crystal  system  theory  remark  result
amorphous SiLaZrOxNy (Si:La:Zr = 52:25:23, O:N = 88:12)  -  r²SCAN+rVV10  a learned potential made the glass  cv (harmonic, 100 K) 0.194 J/g·K; cv (harmonic, 150 K) 0.292 J/g·K; cv (harmonic, 200 K) 0.369 J/g·K; cv (harmonic, 250 K) 0.430 J/g·K; cv (harmonic, 300 K) 0.479 J/g·K; cv (harmonic, 400 K) 0.548 J/g·K
amorphous SiAlOxNy (Si:Al = 80:20, O:N = 20:80)  -  r²SCAN+rVV10  a learned potential made the glass  cv (harmonic, 100 K) 0.177 J/g·K; cv (harmonic, 150 K) 0.331 J/g·K; cv (harmonic, 200 K) 0.474 J/g·K; cv (harmonic, 250 K) 0.599 J/g·K; cv (harmonic, 300 K) 0.704 J/g·K; cv (harmonic, 400 K) 0.862 J/g·K
amorphous Ge0.47Te0.53  -  r²SCAN+rVV10  a learned potential made the glass; this method failed its lab check; its conductivities tend to be low  vibrational thermal conductivity at 600 K in the Allen–Feldman model 0.169 W/(m K)
amorphous Zn0.61Hf0.24Mg0.15O1.24  -  r²SCAN with HSE06's shift  a learned potential made the glass  n at 633 nm 1.974
amorphous O0.625Al0.25Hf0.125  indium substituting for aluminum (InAl), mean over sites  HSE06  this method failed its lab check; a learned potential made the glass  (-/0) thermodynamic transition level above the valence band edge 5.04 eV; (-/0) thermodynamic transition level below the conduction band edge 0.69 eV; (2-/-) thermodynamic transition level above the valence band edge 3.99 eV; (2-/-) thermodynamic transition level below the conduction band edge 1.74 eV; (2-/0) thermodynamic transition level above the valence band edge 4.51 eV; (2-/0) thermodynamic transition level below the conduction band edge 1.22 eV
amorphous Si76Al17Mg7 oxide  -  a learned potential  -  density 2.286 g/cc; atomic density (N) 68.536 atoms/nm³; cation coordination number (average) 4.066
amorphous Sb0.26Te0.53Se0.21  -  r²SCAN+rVV10  a learned potential made the glass  density 5.624 g/cc; modulus of elasticity 20.963 GPa; mean number of nearest neighbours 2.572; bond length averaged over all bonds 2.803 Å; formation energy per atom (E_form) -0.020 eV per atom
amorphous Ge37Sb24S39  -  r²SCAN with HSE06's shift  a learned potential made the glass; this method failed a lab check: Tauc gap, between like materials  calculated E_Tauc 0.592 eV